1. InGaZnO4 in the amorphous phase, In atom (bonded to 6 O at 2.09 to 2.23 Å), pristine, quenched model 6: LAK on r²SCAN geometries (remark: such values missed their lab check, which had only other elements; a learned potential made the glass) quadrupole coupling C_Q of ¹¹⁵In 138 MHz